Computed values

Within r2SCAN+U and HSE06, In2O7V2 (Cm) is found to have a largest longitudinal e of 1.53 C/m², a largest longitudinal d of 8.1 pC/N, a largest shear d of 8.6 pC/N, a size of hydrostatic d of 4.5 pC/N, a largest longitudinal g of 24.2 mV m/N and a largest thickness coupling k2 of 2.8 %.
CaInVF6 (P312) was studied in r2SCAN+U and HSE06, where its largest longitudinal e equals 0.50 C/m², its largest longitudinal d equals 30.9 pC/N, its largest shear d equals 64.1 pC/N, its size of hydrostatic d equals 0.0 pC/N, its largest longitudinal g equals 257 mV m/N and its largest thickness coupling k2 equals 4.1 %.
Within r2SCAN+U and HSE06, LaMo2O8Sr (I-4) is found to have a largest longitudinal e of 0.10 C/m², a largest longitudinal d of 2.6 pC/N, a largest shear d of 15.1 pC/N, a size of hydrostatic d of 0.0 pC/N, a largest longitudinal g of 21.4 mV m/N and a largest thickness coupling k2 of 0.0 %.
half-Heusler ScNiBi (F-43m) was studied in DFT-r2SCAN, where its largest longitudinal e equals 0.14 C/m², its largest longitudinal d equals 1.2 pC/N, its largest shear d equals 2.1 pC/N, its size of hydrostatic d equals 0.0 pC/N, its largest longitudinal g equals 5.7 mV m/N and its largest thickness coupling k2 equals 0.1 %.
BiTa3(PO4)6 (R3) was studied in DFT-r2SCAN, where its largest longitudinal e equals 0.19 C/m², its largest longitudinal d equals 1.8 pC/N, its largest shear d equals 3.7 pC/N, its size of hydrostatic d equals 2.3 pC/N, its largest longitudinal g equals 19.5 mV m/N and its largest thickness coupling k2 equals 0.3 %.
rhombohedral KIO3 (R3m) was studied in DFT-r2SCAN, where its largest longitudinal e equals 1.51 C/m², its largest longitudinal d equals 63.3 pC/N, its largest shear d equals 59.5 pC/N, its size of hydrostatic d equals 47.8 pC/N, its largest longitudinal g equals 419 mV m/N and its largest thickness coupling k2 equals 52.8 %.
La2GeMoO8 (I-4) was studied in DFT-r2SCAN, where its largest longitudinal e equals 1.09 C/m², its largest longitudinal d equals 22.1 pC/N, its largest shear d equals 65.0 pC/N, its size of hydrostatic d equals 0.0 pC/N, its largest longitudinal g equals 124 mV m/N and its largest thickness coupling k2 equals 4.4 %.
LiFe(SeO3)2 (I-42d) was studied in r2SCAN+U and HSE06, where its largest longitudinal e equals 0.11 C/m², its largest longitudinal d equals 2.0 pC/N, its largest shear d equals 7.1 pC/N, its size of hydrostatic d equals 0.0 pC/N, its largest longitudinal g equals 25.7 mV m/N and its largest thickness coupling k2 equals 0.2 %.
Cu2SiS3 (Cmc21) was studied in DFT-r2SCAN, where its largest longitudinal e equals 0.11 C/m², its largest longitudinal d equals 0.4 pC/N, its largest shear d equals 1.5 pC/N, its size of hydrostatic d equals 1.2 pC/N, its largest longitudinal g equals 4.6 mV m/N and its largest thickness coupling k2 equals 0.1 %.
Within DFT-r2SCAN, AlIrTiZn (F-43m) is found to have a largest longitudinal e of 0.65 C/m², a largest longitudinal d of 2.7 pC/N, a largest shear d of 4.7 pC/N, a size of hydrostatic d of 0.0 pC/N, a largest longitudinal g of 5.8 mV m/N and a largest thickness coupling k2 of 0.3 %.
BaSe3 (P-42_1m) was studied in r2SCAN+rVV10 and r2SCAN, where its largest longitudinal e equals 0.22 C/m², its largest longitudinal d equals 3.8 pC/N, its largest shear d equals 7.1 pC/N, its size of hydrostatic d equals 0.0 pC/N, its largest longitudinal g equals 31.6 mV m/N and its largest thickness coupling k2 equals 0.6 %.
FeGa2S4 (I-42m) was studied in r2SCAN and HSE06, where its largest longitudinal e equals 0.02 C/m², its largest longitudinal d equals 0.4 pC/N, its largest shear d equals 1.6 pC/N, its size of hydrostatic d equals 0.0 pC/N, its largest longitudinal g equals 4.9 mV m/N and its largest thickness coupling k2 equals 0.0 %.
Mg4N12P6Se (I-43m) was studied in DFT-r2SCAN, where its largest longitudinal e equals 0.36 C/m², its largest longitudinal d equals 1.9 pC/N, its largest shear d equals 3.3 pC/N, its size of hydrostatic d equals 0.0 pC/N, its largest longitudinal g equals 28.6 mV m/N and its largest thickness coupling k2 equals 0.7 %.
STeZn2 (P-4m2) was studied in DFT-r2SCAN, where its largest longitudinal e equals 0.04 C/m², its largest longitudinal d equals 0.5 pC/N, its largest shear d equals 1.2 pC/N, its size of hydrostatic d equals 0.0 pC/N, its largest longitudinal g equals 5.8 mV m/N and its largest thickness coupling k2 equals 0.0 %.
Within DFT-r2SCAN, O6RbScSe2 (P6_3mc) is found to have a largest longitudinal e of 0.42 C/m², a largest longitudinal d of 17.0 pC/N, a largest shear d of 25.2 pC/N, a size of hydrostatic d of 14.3 pC/N, a largest longitudinal g of 308 mV m/N and a largest thickness coupling k2 of 11.1 %.
Within DFT-r2SCAN, Nb2Ru3Sn2 (R3m) is found to have a largest longitudinal e of 1.54 C/m², a largest longitudinal d of 8.4 pC/N, a largest shear d of 15.8 pC/N, a size of hydrostatic d of 0.3 pC/N, a largest longitudinal g of 15.3 mV m/N and a largest thickness coupling k2 of 1.3 %.